GeF4 (C2/c) was studied in HSE06+D3, where its average electron effective mass equals 0.73 mₑ.

TaAs2 (C2/m) (-1.5% uniaxial strain along [010]) was studied in r2SCAN meta-GGA, where its distance from Ta to its farthest first-shell neighbor equals 3.371 angstrom and its mean lateral strain ε_lat equals 0.294 %.

Within r2SCAN meta-GGA, rhombohedral Cd2InSbO6 (R3, no. 146) (uniaxial [0001] strain of +2.25%) is found to have an average electron effective mass of 0.19 mₑ.

rhombohedral Na2TaBiO6 (R3, no. 146) was studied in DFT (PBEsol), where its hole eff. mass (directional harmonic avg.) equals 3.748 mₑ.

Within HSE06 hybrid DFT, orthorhombic In4GaAsSb4 (Imm2, no. 44) (remark: doubtful: it includes the strain energy of another functional's geometry) is found to have an enthalpy of formation of -0.2 eV atom⁻¹.

Within HSE06 hybrid DFT, rhombohedral Mg2ScBiO6 (R3, no. 146) is found to have a calculated band gap of 3.7 eV.

Ni5Ag3 (Pmm2) was studied in r2SCAN meta-GGA, where its total magnetic moment per atom equals 0.4 μB/atom.

BaSrFe2O6 (P4/mmm) (+4.5% shear strain between [001] and [100]) was studied in OFR2, where its calculated band gap equals 0.0 eV.